Computed values

With r2SCAN+D3(BJ), we obtain for the (11-20) surface of RhAl3 (P63/mmc) (4.3 Å film) an electron work function of 4.68 eV.
Calculations on tetragonal AlInCu₂Te₄ (#121) with WC (remark: doubtful: it includes the strain energy of another functional's geometry) yield an E_f of -0.18 eV atom⁻¹.